Calculated properties

Crystal	Symmetry	System	Method	Ionization potential [eV]
BeCd4SSe4(11-20) surface	R3m, No. 160	6.2 Å thick film	r²SCAN+D3(BJ)	5.96
Cs2PdSb2(010) surface	Cmcm, No. 63	22.6 Å thick film	LDA	2.59
PdTl2Br2Cl4(100) surface	I4/mmm, No. 139	10.4 Å thick film	r2SCAN	7.21
calcium hexafluorotitanate(001) surface	Fm-3m, No. 225	12.3 Å thick film	HISS	11.78